γ-TeO2(100) (#19), 6.4 Å thick film / hybrid DFT (HSE06) / surface formation energy 0.46 J/m2
BiAlF6 (#148), neutral V_Al, 32-site supercell / DFT (PBEsol) / total magnetic moment per cell 3 μB / highest spin moment of any atom 0.288 μB
Ba2Pt3Zn6(10-10) (#189), 20.3 Å thick film / HISS (remark: doubtful: it includes the strain energy of another functional's geometry) / surface formation energy 0.67 J/m2
MgLaPt2Al2(11-20) (#164), 8.8 Å thick film / DFT (r2SCAN) / calculated energy gap 0.00 eV
Ca2Au2Zn(100) (#127), 7.3 Å thick film / PBEsol+D3 / vacuum work function 2.81 eV
Ge3C2 (I-4m2) / GFN1-xTB (tight binding) / mean density of states in a window of roughly ±0.4 eV centred on EF 0.036 states/eV per atom
ScZn2Ge (#123), neutral Sc_Ge, 32-atom simulation cell, with respect to the elemental phases / hybrid DFT (HSE06) (remark: doubtful: it includes the strain energy of another functional's geometry) / energy of formation 2.04 eV
SnFBr (P21/m), sheet, 3 layers / r²SCAN+rVV10 / cleaving energy 0.39 J/m2